Simulation summary

We ran MACE-MPA-0 (machine-learned potential) on Mo<sub>3</sub>V (P4/mmm) (remark: without LO-TO splitting) and found that its top optical phonon is 259 cm⁻¹.